Computed values

Compound & Symmetry & Case & Method & Remark & Result \\
\hline
Mn$_2$Cr$_3$AlSe$_8$ & R-3m, rhombohedral & sulfur at the selenium position (next to 3 Cr and 1 Mn), 1/16 substitution & DFT-PBEsol & - & net magnetic moment of the simulation cell (spin only) 38 μB; highest spin magnetic moment among all atomic sites 4.113 μB \\
Y$_2$Co$_3$AlGe$_4$ & P-4m2, tetragonal & indium at the aluminum position, 1/4 substitution & DFT-PBEsol & doubtful & net magnetic moment of the simulation cell (spin only) 1.144 μB \\